Formula; Symmetry; System; Method; Calculated E_gap [eV]
TeSe2; C2/m; -; HSE06+D3(BJ); 0.55
Al2Te5; Cmc2_1; +1% biaxial strain in the (001) plane; r²SCAN+D3(BJ); 1.32
Mg4ZrSnO8; P2/m; -; HSE06 hybrid DFT; 5.28
BaPbTi2O6; Pmm2; -; HSE06 hybrid DFT; 3.38
PtRh2; P-3m1; -; r2SCAN meta-GGA; 0.00
BaSrAl2Ga2O8; P-3; -; HSE06 hybrid DFT; 5.40
MgHg3Se3Te; Pmm2; -; DFT-LDA; 0.00
ZrRuTe; F-43m; +2.4% uniaxial strain along [111]; DSH; 1.38